Calculated properties

| formula | symmetry | functional | average volume per atom [A^3/atom] |
|---|---|---|---|
| WTiO4 | Cmmm | DFT (PBE) | 11 |